1. cubic Au [#225], Cr replacing Au at the coherent twin interface with (111) twin plane: DFT (r2SCAN) Bader charge of Cr at the site nearest the fault plane 1.02 e, shortest interatomic distance from Cr at the site adjacent to the fault plane (closest site) 2.885 Å, Bader charge of Cr far from the fault 1.03 e, Cr nearest-neighbour distance far from the fault plane 2.886 Å, ΔV_rel at a site remote from the fault plane -1.8 Å³
2. one chromium atom on an unsupported 1H-WSe2 monolayer with a pair of selenium vacancies stacked directly above one another in the two faces, adsorbed state, relaxed: r²SCAN+rVV10 net Bader charge of Cr 0.69 e, Hirshfeld spin moment of Cr 4.14 Bohr magnetons, total magnetic moment 4 Bohr magnetons, distance of closest approach between Cr and W atoms 2.71 Å
3. Ru [P63/mmc], Cr on Ru's site at the coherent twin boundary on (10-12): DFT (r2SCAN) Cr Bader charge, tighter site in the fault plane 0.81 e, shortest Cr–neighbor bond length on the tighter site in the fault plane 2.476 Å, Bader charge of Cr far from the fault 0.86 e, Cr nearest-neighbour distance far from the fault plane 2.621 Å, ΔV_rel at a site remote from the fault plane -0.9 Å³
4. lone Cr adatom on a suspended 1H-MoS2 sheet, one layer thick, with a 21.8° tilt boundary of pentagons and heptagons with S-S bonds, adsorbed state, relaxed: r²SCAN+rVV10 net Bader charge of Cr 1.05 e, Hirshfeld spin moment of Cr 3.05 Bohr magnetons, total magnetic moment 2 Bohr magnetons, distance of closest approach between Cr and S atoms 2.21 Å, distance of closest approach between Cr and Mo atoms 2.77 Å
5. single Cr atom on freestanding 1T-PtS2 monolayer with one S vacancy in the top S layer, adsorbed from below: r²SCAN+rVV10 net Bader charge of Cr 1.09 e, Hirshfeld spin moment of Cr 3.87 Bohr magnetons, total magnetic moment 4 Bohr magnetons, distance of closest approach between Cr and S atoms 2.25 Å, distance of closest approach between Cr and Pt atoms 2.56 Å
6. Cr (single atom) / free-standing pristine 1L GaSe, adsorbed state, relaxed: r²SCAN+rVV10 net Bader charge of Cr 0.82 e, Hirshfeld spin moment of Cr 3.72 Bohr magnetons, total magnetic moment 4 Bohr magnetons, distance of closest approach between Cr and Ga atoms 2.41 Å, distance of closest approach between Cr and Se atoms 2.41 Å